SiO₂ on (001)-oriented Si (structure model 2), Si dangling bond (backed by three Si, a model of the Pb1 centre) near the interface, at a depth of 1.1 Å in the Si from interface 2 by TASK (remark: one site in one model; shallow levels aren't counted) -> stable charge with the Fermi level at the VBM of Si 0.00 e, stable charge with the Fermi level at the CBM of Si -1 e
H_i close to the Si(001)–Si₄O₅N₂ boundary, depth of 1.9 Å in amorphous Si₄O₅N₂ from interface 2, 1 N neighbor(s) in charge state +1, 1 Si neighbor(s) in charge state -1 by HISS (remark: one site in one model; shallow levels aren't counted; its depth differs with its charge) -> stable charge with the Fermi level at the VBM of Si 1 e, stable charge with the Fermi level at the CBM of Si -1 e